Computed values

Calculations on alpha-LiIO₃ ([0001] axis strained uniaxially by +2%) with PET-OMat-S+D3(BJ) (machine-learned potential) yield a strain energy Es of 0.830 meV atom⁻¹ and a uniaxial tensile stress (negative in compression) of 1.048 GPa.

Calculations on SnGe7 [Pmm2] (+0.8% biaxial strain in the (001) plane) with PET-OMat-S (machine-learned potential) yield a strain energy Es of 1.102 meV atom⁻¹ and a direction-averaged in-plane stress σip (positive for tension) of 0.897 GPa.

With PET-MAD-S 1.6 (machine-learned potential), we obtain for Si2N2O [Cmc21] (-1% uniaxial strain along [100]) a strain energy Es of 1.048 meV atom⁻¹ and a uniaxial tensile stress (negative in compression) of -2.797 GPa.

Calculations on Si₉Ge₃N₁₆ [P1] (biaxially strained by -0.5% in the (100) plane) with GFN1-xTB (tight binding) yield a strain energy Es of 0.567 meV atom⁻¹ and a direction-averaged in-plane stress σip (positive for tension) of -1.558 GPa.

With CHGNet 0.3.0 (machine-learned potential), we obtain for MnFeGe [P63/mmc] (+1% biaxial strain in the (0001) plane) a strain energy Es of 2.330 meV atom⁻¹ and a direction-averaged in-plane stress σip (positive for tension) of 2.953 GPa.

With DFT-PBE, we obtain for In3AlO6 [R3] (+2.4% biaxial strain in the (10-10) plane) a strain energy Es of 10.33 meV atom⁻¹ and a direction-averaged in-plane stress σip (positive for tension) of 5.864 GPa.

With rigid-ion Morse (force field), we obtain for MgZnO₂ [P3m1] ([0001] axis strained uniaxially by +2.4%) a strain energy Es of 1.738 meV atom⁻¹ and a uniaxial tensile stress (negative in compression) of 2.127 GPa.

With DFT-PBE, we obtain for GaBiO₄ [P3₁21] (biaxially strained by +1.5% in the (0001) plane) a strain energy Es of 0.365 meV atom⁻¹ and a direction-averaged in-plane stress σip (positive for tension) of 0.483 GPa.

Calculations on SnGeSe4 [P21/c] (+1.6% uniaxial strain along [010]) with PET-OMat-S (machine-learned potential) yield a strain energy Es of 0.716 meV atom⁻¹ and a uniaxial tensile stress (negative in compression) of 0.531 GPa.

With MACE-MPA-0 (machine-learned potential), we obtain for W₅Ge₄Si₆ [Cm] (under biaxial strain of +2% in the (001) plane, other dimensions fixed) a strain energy Es of 19.92 meV atom⁻¹ and a direction-averaged in-plane stress σip (positive for tension) of 10.55 GPa.

With PET-MAD-S 1.6 (machine-learned potential), we obtain for ilmenite-type ZnTiO₃ ([112̄0] axis strained uniaxially by +2.4%) a strain energy Es of 3.807 meV atom⁻¹ and a uniaxial tensile stress (negative in compression) of 4.925 GPa.

With Tersoff (force field), we obtain for Ge₃Si₅ [P3m1] (under biaxial strain of -3% in the (0001) plane, other dimensions fixed) a strain energy Es of 28.18 meV atom⁻¹ and a direction-averaged in-plane stress σip (positive for tension) of -7.644 GPa.

With DFT-r2SCAN, we obtain for ZrSiO₄ [F4̄3m] (biaxially strained by -0.5% in the (110) plane) a strain energy Es of 0.403 meV atom⁻¹ and a direction-averaged in-plane stress σip (positive for tension) of -0.551 GPa.

Calculations on CuAu-ordered CuInSe₂ (biaxially strained by -2% in the (001) plane) with WC yield a strain energy Es of 4.260 meV atom⁻¹ and a direction-averaged in-plane stress σip (positive for tension) of -1.351 GPa.

With DFT-PBEsol, we obtain for akimotoite (MgSiO₃) [R3̄] ([0001] axis strained uniaxially by +2%) a strain energy Es of 3.489 meV atom⁻¹ and a uniaxial tensile stress (negative in compression) of 6.329 GPa.

Calculations on AlF₃ [Pm3̄m] (biaxially strained by -1% in the (001) plane) with DFT-r2SCAN yield a strain energy Es of 3.284 meV atom⁻¹ and a direction-averaged in-plane stress σip (positive for tension) of -3.859 GPa.